Simulation summary

With HISS, we obtain for Au4Al3 (space group No. 139) (under +3.6% shear between [110] and [001]) a computed bandgap of 0.00 eV.